DFT results

Crystal  Symmetry  Case  experiment  Functional  Result
Sr2MnRhSi2  P-4m2  -  -  r²SCAN  calculated density 4.37 g/cm^3; cohesive energy (E_coh) 4.19 eV atom⁻¹; total DOS at the Fermi energy 0.292 per eV per atom
SrLa2S2F4  I4/mmm  -  -  r²SCAN  calculated density 5.15 g/cm^3; ΔE vs. competing phases 1 meV per atom; cohesive energy (E_coh) 5.84 eV atom⁻¹
AuSn2  P63mc  -  AuSn2 (ε, orthorhombic, Pbca): density = 10.07 g/cm³  r²SCAN+rVV10  calculated density 9.74 g/cm^3; ΔE vs. competing phases 65 meV per atom; cohesive energy (E_coh) 3.62 eV atom⁻¹; total DOS at the Fermi energy 0.47 per eV per atom
KLiCdO2  C2/m  -  -  r²SCAN  calculated density 4.33 g/cm^3; ΔE vs. competing phases 7 meV per atom; cohesive energy (E_coh) 3.33 eV atom⁻¹
Rb2Ta3SnSb4  R-3m  -  -  r²SCAN+rVV10  calculated density 7.52 g/cm^3; cohesive energy (E_coh) 4.49 eV atom⁻¹; total DOS at the Fermi energy 0.226 per eV per atom
CsKGeO3  C2/m  -  -  r²SCAN  calculated density 4.13 g/cm^3; ΔE vs. competing phases 16 meV per atom; cohesive energy (E_coh) 4.22 eV atom⁻¹
Lu2YPt  Pnma  -  -  r²SCAN  calculated density 10.07 g/cm^3; ΔE vs. competing phases 22 meV per atom; cohesive energy (E_coh) 5.38 eV atom⁻¹; total DOS at the Fermi energy 1.00 per eV per atom
Ni3TiS5  P3m1  -  -  PBE  calculated density 4.03 g/cm^3; ΔE vs. competing phases 53 meV per atom; cohesive energy (E_coh) 4.51 eV atom⁻¹; total DOS at the Fermi energy 0.86 per eV per atom
rock-salt ScN  Fm-3m  -  density = 4.21 g/cm³ (B1), cohesive energy = 6.7 eV per atom (rock-salt)  r²SCAN  calculated density 4.30 g/cm^3; ΔE vs. competing phases -280 meV per atom; cohesive energy (E_coh) 6.59 eV atom⁻¹
Cu3SnS4  P-43m  -  Cu3SnS4 (kuramite, I-42m): density = 4.56 g/cm³  r²SCAN  calculated density 4.73 g/cm^3; cohesive energy (E_coh) 3.78 eV atom⁻¹; total DOS at the Fermi energy 0.501 per eV per atom
LaPdSi3  I4mm  -  -  r²SCAN  calculated density 5.95 g/cm^3; ΔE vs. competing phases 5 meV per atom; cohesive energy (E_coh) 5.13 eV atom⁻¹; total DOS at the Fermi energy 0.25 per eV per atom
Ti2VB2C2  R3m  -  -  PBEsol  calculated density 5.12 g/cm^3; total DOS at the Fermi energy 0.43 per eV per atom
Si2(CN2)N2  Aea2  -  -  r²SCAN  calculated density 2.24 g/cm^3; ΔE vs. competing phases 84 meV per atom
Mo3Ge4Si2  Pmmn  -  -  r²SCAN  calculated density 7.67 g/cm^3; cohesive energy (E_coh) 4.87 eV atom⁻¹; total DOS at the Fermi energy 0.121 per eV per atom
rosiaite-type PbSb2O6  -  -  -  r²SCAN  calculated density 6.85 g/cm^3; ΔE vs. competing phases -82 meV per atom; cohesive energy (E_coh) 4.32 eV atom⁻¹
Pd6Tl2B  I4/mmm  no spin  -  r²SCAN  calculated density 12.33 g/cm^3; cohesive energy (E_coh) 4.13 eV atom⁻¹; total DOS at the Fermi energy 0.389 per eV per atom
CsPt  Pm-3m  -  -  PBE  calculated density 8.16 g/cm^3; ΔE vs. competing phases 803 meV per atom; cohesive energy (E_coh) 2.36 eV atom⁻¹; total DOS at the Fermi energy 1.13 per eV per atom
6R-TaS2  R3m  -  TaS2 (hexagonal, P63/mmc): density = 6.86 g/cm³  rev-vdW-DF2  calculated density 7.06 g/cm^3; ΔE vs. competing phases 6 meV per atom; total DOS at the Fermi energy 0.56 per eV per atom
Li2HfCl6  P-31m  -  -  r²SCAN+rVV10  calculated density 3.54 g/cm^3; ΔE vs. competing phases 27 meV per atom; cohesive energy (E_coh) 4.13 eV atom⁻¹
Pt2Be  I4/mcm  -  -  PBE  calculated density 17.07 g/cm^3; cohesive energy (E_coh) 5.41 eV atom⁻¹; total DOS at the Fermi energy 0.50 per eV per atom
CaFe2O4-type BaGd2O4  -  -  -  r²SCAN  calculated density 7.58 g/cm^3; ΔE vs. competing phases -32 meV per atom; cohesive energy (E_coh) 6.54 eV atom⁻¹
Ag2SiSe3  C2/m  -  -  r²SCAN+rVV10  calculated density 5.52 g/cm^3; ΔE vs. competing phases 68 meV per atom; cohesive energy (E_coh) 3.48 eV atom⁻¹
CaMo2N3  R3m  -  -  r²SCAN+rVV10  calculated density 7.00 g/cm^3; ΔE vs. competing phases 104 meV per atom; cohesive energy (E_coh) 5.64 eV atom⁻¹; total DOS at the Fermi energy 0.18 per eV per atom
Pd5HgP  P4/mmm  -  -  r²SCAN  calculated density 11.57 g/cm^3; ΔE vs. competing phases -32 meV per atom; cohesive energy (E_coh) 3.89 eV atom⁻¹; total DOS at the Fermi energy 0.35 per eV per atom
LaPd  I41/amd  -  -  r²SCAN  calculated density 7.91 g/cm^3; ΔE vs. competing phases 20 meV per atom; cohesive energy (E_coh) 4.84 eV atom⁻¹; total DOS at the Fermi energy 0.78 per eV per atom
Zn3V2O8  R-3m  -  Zn3V2O8 (Cmce): density = 5000 kg/m³  r²SCAN  calculated density 4.93 g/cm^3; ΔE vs. competing phases 22 meV per atom; cohesive energy (E_coh) 4.94 eV atom⁻¹
SbIO6  R-3  -  -  r²SCAN+rVV10  calculated density 6.26 g/cm^3; cohesive energy (E_coh) 3.43 eV atom⁻¹
CaY2CF4  R-3m  -  -  r²SCAN  calculated density 4.48 g/cm^3; ΔE vs. competing phases 9 meV per atom; cohesive energy (E_coh) 5.95 eV atom⁻¹
CaThZr2Sb2  Pmma  -  -  r²SCAN+rVV10  calculated density 7.21 g/cm^3; ΔE vs. competing phases 75 meV per atom; cohesive energy (E_coh) 5.15 eV atom⁻¹; total DOS at the Fermi energy 0.54 per eV per atom
CsScInF7  Pmma  -  -  r²SCAN  calculated density 4.60 g/cm^3; ΔE vs. competing phases 9 meV per atom; cohesive energy (E_coh) 4.80 eV atom⁻¹
Rb2U2O7  P21/c  -  -  r²SCAN  calculated density 6.41 g/cm^3; ΔE vs. competing phases 12 meV per atom; cohesive energy (E_coh) 5.99 eV atom⁻¹
InCl  P4/nmm  -  InCl (P213): cohesive energy = 2.95 eV per atom; InCl (cubic, P213): density = 4.19 g/cm³ (298 K)  r²SCAN+rVV10  calculated density 4.39 g/cm^3; ΔE vs. competing phases 34 meV per atom; cohesive energy (E_coh) 2.96 eV atom⁻¹